Simulation summary

[rev-vdW-DF2 on r2SCAN+rVV10 geometries] one V atom on free-standing graphene with a six-atom hole (one ring) whose 6 rim atoms each carry one F (remark: the same calculation in r2SCAN+rVV10 missed its lab check): saddle-point energy for passing through, measured from the free-atom limit = -1.28 eV, saddle-point energy for permeation through the sheet, relative to an adatom on the pristine sheet = -0.02 eV
[HSE06 on r2SCAN geometries] Al atom inserted into amorphous Ge2As3Se5, defect charge +3, E_F at mid-gap, mean over cells (lowest-energy site in each) (remark: not checked against measurements; a learned potential made the glass; the guest binds to a flaw of the glass in some cells): solution energy relative to an isolated Al atom = -2.96 eV
[r2SCAN+rVV10//rev-vdW-DF2] the reaction Pt(CH2CHCH2)* + O* → Pt(CH2CCH2)* + OH* on Pt(111) (remark: this method puts whole depositions too far uphill): reaction energy with each species adsorbed separately = 0.32 eV
[PBEsol on HSE06 geometries] monoclinic HfO2 (P21/c), In on Hf's site next to Sc on Hf's site, charge -1, spin 1/2, about C1 symmetry, nucleus: O with 1 Hf at 2.10 Å, 1 Sc at 2.10 Å, 1 In at 2.40 Å and 1 O at 2.40 Å, with the most spin (remark: a lower, rearranged state exists): isotropic part of the ¹⁷O hyperfine tensor = -25.2 MHz, A_dip(¹⁷O) (A∥ = A_iso + 2A_dip) = -79.7 MHz, e²qQ/h for ¹⁷O = -9.52 MHz, spin-up minus spin-down electron count in the atom's Voronoi cell = 0.534 electrons
[harmonic transition-state theory on optB88-vdW//rev-vdW-DF2] reaction Rh(C2H4)2(acac)* + O* → Rh(C2H4)2* + CH3C(O)2CHC(CH3)O* on Rh(211) precovered with 7.9 O per nm², 1.78 nm² cell, acac: acetylacetonate (remark: the same calculation in rev-vdW-DF2 missed its lab check on clean surfaces' barriers; the surface itself rearranges; the layer rearranges into a higher form than its reference, and a lower one may exist; the barrier may be too high, as the path starts above the reactants' lowest state; only an estimate, as no saddle converged; may be too fast, as any rise to the separated fragments isn't counted): log10 of the forward rate constant in site⁻¹ s⁻¹ at 200 °C and unit coverages = -19.1, log10 of the forward rate constant in site⁻¹ s⁻¹ at 300 °C and unit coverages = -13.5, log10 of the forward rate constant in site⁻¹ s⁻¹ at 400 °C and unit coverages = -9.6
[LDA + Landauer transport] Co substituting for Ni at the Σ5 (210)[001] symmetric tilt grain boundary in CsCl-type NiAl, 2.73 solute atoms per nm² (remark: the same calculation in r2SCAN missed its lab check on pure metals' clean boundaries; the solute hardly binds there; the solute's site lies off the boundary plane; what a magnetic solute adds depends strongly on the functional; the functionals differ on the solute's moment; may not be converged; its magnetic state is unsure): specific resistance for spin-up electrons = 1.80 fΩ m², spin-down areal resistance = 1.80 fΩ m²
[r2SCAN-D4//rev-vdW-DF2] gaseous Al3(C6H18PSi2)3H6 in the saturated vapor over solid Al3(C6H18PSi2)3H6 (C6H18PSi2 has SMILES C[Si](C)(C)[P-][Si](C)(C)C), molecular crystal, space group P63 (remark: the same calculation in rev-vdW-DF2 missed its lab check on differences between like compounds; melting and decomposition are ignored; this method overstates metal-organics' vapor pressures, on average over tenfold): mol. frac. at temp. where VP is 1 Torr = 1
[r2SCAN on HSE06 geometries] aluminum nitride, complex of Mg at the Al position and Li at the Al position (MgAl–LiAl), charge -1, spin 1, about Cs symmetry, nucleus: Al with 4 N at 1.87 to 1.91 Å, 5.0 Å from the atom with the most spin (remark: the isotropic part lacks core polarization): isotropic hyperfine parameter a for ²⁷Al = -11.7 MHz, b(²⁷Al) = (A_∥ − A_iso)/2 = 0.51 MHz
[RPBE//r2SCAN+rVV10] fluorinated monoclinic HfO2(-111), with 18.3 F per nm², reaction Hf* + 4 F* + 2 Zn(C2H5)2(g) → Hf vacancy + HfF2(C2H5)2(g) + 2 ZnF(C2H5)(g) at a top Hf atom (originally bonded to 6 F; already out on the surface, 6.3 Å from its lattice site), in a rebuilt form of the surface, 1.31 nm² cell (remark: r2SCAN+rVV10 missed its lab check on which materials etch; the surface has many rebuilt forms, and lower ones may exist; the surface is metastable, as it has a lower form): total reaction energy per atom removed = 3.17 eV
[LAK on r2SCAN+rVV10 geometries] F-doped 2H-WS2 (P63/mmc) with 2.08% of S sites substituted (7.7×10²⁰ cm⁻³), bulk vdW solid, neutral dopant array, undoped-host lattice parameters from r2SCAN+rVV10, site point group m, SOC off (remark: not checked against measurements; another form is close in energy, and other methods may prefer it): height of the conduction valley at 0.25 of the K-to-H distance above the conduction band minimum in the pristine host = 0.164 eV, change on doping of the conduction-band valley energy at 0.25 from K to H relative to E_C = 0.013 eV
[HSE06] Ge dangling bond (backed by two Ge and one Si) with N in place of the Ge near the interface of SiO2 on relaxed Si0.25Ge0.75(001), d_int = 0.5 Å (in Si0.25Ge0.75, from interface #2) (remark: one site in one model): spin-only total magnetic moment of the supercell, charge state -2 = 0.00 μ_B, N–Si bond length, the shortest bond of the N atom, in charge state -2 = 1.642 Å, intrinsic atomic orbital (IAO) partial charge of N in charge state -2 = -1.06 e
[RPBE] H diffusion along the Σ19 (116)[1-10] symmetric tilt grain boundary in bcc Mo (remark: the same calculation in r2SCAN missed its lab check): energy difference between substitutional H and the most stable state of H there = 0.92 eV, energy of H in the interstitial position above its ground-state configuration there = 0.00 eV
[PBEsol with a finer k-mesh on r2SCAN+rVV10 geometries] short-circuited Ir(111)/Hf0.5Zr0.5O2(111)/Ir(111) capacitor with the film in the ferroelectric Pca2_1 phase, 6 cation planes thick, ordered alloy, fcc Ir strained to fit the film, abrupt single-domain model, polarization counted from cubic fluorite, polarized from bottom to top, with one O vacancy just under cation plane 2 from the bottom (by its place in the cubic fluorite), on a site that is threefold in the bulk, one per 45 Å², neutral cell (remark: not checked against measurements; includes a local reversal of the film's polarization; the defect may be spread over several sites): ΔE_vac (ref. O2, 0 K, uncorrected) = 4.26 eV
[r2SCAN ΔSCF on r2SCAN+rVV10 geometries] OH-terminated amorphous InGaZnO4 (6.9 OH nm⁻²), N atom (in C12H29N3Ta; bonded to 2 C and Ta) of the adsorbed product of the step O-H* + Ta(NtBu)(NEt2)3 → O-Ta(NtBu)(NEt2)2* + HNEt2, adsorbed at an areal density of 0.86/nm² (remark: not checked against measurements; one small patch, and a learned potential made the glass; the surface is metastable, as it has a lower form; the product may have lower forms): ΔBE(N 1s) relative to N coordinated to 2 C and one Ta in gaseous Ta(NtBu)(NEt2)3 = -0.59 eV, initial-state part of the N 1s shift (relative to N bonded to 2 C and Ta in gaseous Ta(NtBu)(NEt2)3) = 0.26 eV, final-state (screening) part of the N 1s shift (relative to N bonded to 2 C and Ta in gaseous Ta(NtBu)(NEt2)3) = -0.85 eV
[PBEsol] molybdenite (molybdenum disulfide) (No. 194), complex of a H interstitial defect and F at the S position (H(i)–F(S)), 2H phase, experimental lattice parameters, -1 charge state, Cs symmetry: average H–Mo bond length over 2 bonds to the defect H = 1.863 Å, fluorine–hydrogen bond distance in the defect center = 1.845 Å
[PBE0-D3(BJ)/SMD//B3LYP-D4] Si–Ge bond cleavage in Si(GeH3)(OH)2-GeH3 (a cluster model of SiGe) by OH⁻ in aqueous solution, 1 explicit waters beyond the reactants, c(etchant) = 1 mol/L, associative (remark: this method missed its lab check; with so few waters the separated reactants lie too high, so the etchant seems too reactive): Gibbs energy change ΔG for forming the prereaction complex from the separated reactants at 25 °C = -32.5 kJ mol⁻¹, relative Gibbs free energy of TS1 (Si-O bond forming and 2 H transfers, 25 °C, separated reactants set to zero) = 24.9 kJ mol⁻¹, Gibbs free energy of the first intermediate (adduct) relative to the separated reactants at 25 °C = -25.8 kJ mol⁻¹, Gibbs energy of the Si–Ge cleavage transition state (TS2) at 25 °C measured from the reactants at infinite separation = -23.6 kJ mol⁻¹, ΔG(IM2) relative to isolated reactants (bond cleaved, new group on central atom, T = 25 °C) = -67.0 kJ mol⁻¹, relative Gibbs energy of the third transition state (hydrogen transfer, 25 °C, separated reactants = 0) = -49.8 kJ mol⁻¹
[rev-vdW-DF2] OH-terminated α-cristobalite SiO2(101) with 4.9 single Si-OH groups per nm², band of the O-H stretch of OH bonded to Hf and Si (one mode per cell) at the reacting site before the step Hf-O-H* + AlMe3 → Hf-O-AlMe2* + CH4 (earlier: HfCl4 binds at O-H and loses Cl as HCl, then H2O replaces the grafted group's Cl with OH, releasing HCl (three times)), 1.6 nm² supercell: mean bond length ⟨r⟩ of the stretching bonds = 0.979 Å
[RPBE on rescaled r2SCAN geometries] excess carbon atom in a-Ta36Si14N50, in one cell, at the most stable site, with nearby atoms Si 1.84, Ta 2.16, Ta 2.19, Ta 2.19, Ta 2.25 Å away, without zero-point energy (remark: not checked against measurements; a most stable site has a host atom moved to another place, and a lower one may have been missed; a learned potential made the glass): solution energy per solute atom at the energetically preferred site, with respect to diamond = -0.19 eV
[transition-state theory with Eckart tunneling on r2SCAN-D4//ωB97X-D3(BJ)] the gas-phase reaction Ru(cyclo[CHCHCHCHN])(EtCp) + Si(CH3)(OSiH3)3 → Ru(cyclo[CHCHCHCHN])(CH3) + Si(OSiH3)3(cyclo[C(CH2CH3)CHCHCHCH]), second reactant: a molecular model of a methyl; surface modeled: a low-k organosilicate (remark: not checked against measurements): base-10 logarithm of the limiting high-pressure rate constant k_∞ in cm³ molecule⁻¹ s⁻¹ at 100 °C = -58.6, base-10 logarithm of the limiting high-pressure rate constant k_∞ in cm³ molecule⁻¹ s⁻¹ at 200 °C = -49.2, base-10 logarithm of the limiting high-pressure rate constant k_∞ in cm³ molecule⁻¹ s⁻¹ at 300 °C = -43.6, base-10 logarithm of the limiting high-pressure rate constant k_∞ in cm³ molecule⁻¹ s⁻¹ at 400 °C = -39.7
[r2SCAN on HSE06 geometries] anatase titanium dioxide (No. 141), Mn at the Ti position (MnTi), charge -1, spin 2, about D2d symmetry, nucleus: Mn with 6 O at 1.90 to 2.02 Å, part of the defect and with the most spin (remark: transition-metal guests' couplings missed their lab check; the orbital term is left out, and may be large): ⁵⁵Mn isotropic hyperfine coupling constant = -128 MHz, uniaxial hyperfine parameter b of manganese-55 (defined by A∥ = a + 2b) = -30.7 MHz
[r2SCAN molecular dynamics] reconstructed F-terminated a-Al2O3 surface, recoil ejection of AlF from the surface, outward-normal kick to the whole AlF group incl. shared ligands, 4 Al-O, 1 Al-F and 1 F-Al bonds to the surface, Al 2.99 Å below the highest atom, 1.11 nm² cell, 0 K, one trajectory, 21.05 eV recoil, departing fragment = kicked atoms plus ligands that stayed on them, minus any that broke away (remark: a learned potential made the glass): spin moment integrated in the departing fragment's atomic spheres at 55.93 fs = 0.19 μ_B, spin moment integrated in the departing fragment's atomic spheres at 77.75 fs = 0.11 μ_B, spin moment integrated in the departing fragment's atomic spheres at 95.45 fs = 0.21 μ_B, spin moment integrated in the departing fragment's atomic spheres at 113.92 fs = 0.26 μ_B
[r2SCAN] rock salt GaN with Be on 4.17% of the cation sites and Sn on 4.17% of the cation sites, stress-free, one quasi-random Ga44Be2Sn2N48 cell (remark: not checked against measurements): cell parameter a = 4.237 Å
[r2SCAN+rVV10] amorphous H12Si108 (a-Si:H, 10 at.% H), reaction Si-Si + CH3OH → Si-OCH3 + H-Si of one molecule with one Si-Si bond, one typical bond, r = 2.36 Å, CN = 4 for the attacked Si and 4 for the leaving Si, all neighbors Si, leaving-atom angles to the bond 88°/102°/111° (remark: not checked against measurements; a learned potential made the glass; some cells of the glass have a lower form): reactant complex energy with respect to the isolated molecule and the empty glass = -0.07 eV
[HSE06] single Ni adatom on 4% biaxially tensile-strained freestanding monolayer 2H-WSe2: highest stable charge state = 1 e, minimum stable charge state = 0.00 e